Simulation summary

We ran PET-OMat-S (machine-learned potential) on GaAlBP3 [P3m1] (remark: without LO-TO splitting) and found that its ω_max(Γ) is 701 cm⁻¹.

When silver subfluoride (Ag2F) is calculated with PBEsol (remark: without LO-TO splitting), the ω_max(Γ) is 261 cm⁻¹.

We ran PET-OMAD-S (machine-learned potential) on HfZrN2 [P-6m2] (remark: without LO-TO splitting) and found that its ω_max(Γ) is 636 cm⁻¹.

When TaTiMo2 [P2/m] is calculated with MACE-MPA-0 (machine-learned potential) (remark: without LO-TO splitting), the ω_max(Γ) is 241 cm⁻¹.